Computed values

hexagonal Ce8CoGa3 in P63mc, no. 186 was studied in r2SCAN, where its Co-site Vzz equals 11.6 ×10²¹ V/m², its asymmetry parameter η of the Co EFG tensor equals 0.00, its magnitude of CQ(Co) equals 118 MHz, its highest pure quadrupole resonance frequency of cobalt equals 25.3 MHz, its Ga-site Vzz equals -1.29 ×10²¹ V/m² and its asymmetry parameter η of the Ga EFG tensor equals 0.02.